First-principles data

compound  case  functional  remark  joint adsorption energy of the two molecules in the pre-reaction state, bound if negative [eV]  energy of reaction between isolated reactants and isolated products [eV]  E(adsorbed products) − E(separated reactants), before desorption [eV]  E(both gaseous products desorbed) − E(both adsorbed) [eV]
hydroxylated (101) surface of α-cristobalite SiO2, 4.9 OH nm⁻², all single silanols  reaction O-AlEt2* + H2O + H2O → O-AlEt(OH)* + C2H6 + H2O (co-reactant's ligand exchange; following O-H* + AlEt3 → O-AlEt2* + C2H6; the grafted Al is bonded to one O and one OH of the surface), A = 1.63 nm² per surface cell  HSE06-D3(BJ)//r²SCAN+rVV10  not checked against measurements  -1.52  -1.84  -3.07  1.22